First-principles data

Crystal & Symmetry & Functional & Mean atomic volume [Å³ per atom] \\
\hline
NbWSi2P2 & #99 & PET-MAD-S 1.6 (machine-learned potential) & 15 \\
CsRu2AsP & Cmcm & SevenNet-0 (machine-learned potential) & 24 \\
Zn2MgN2 & #164 & PET-OMat-S (machine-learned potential) & 11 \\
TiTaMoRh & F-43m & r²SCAN+SOC & 16 \\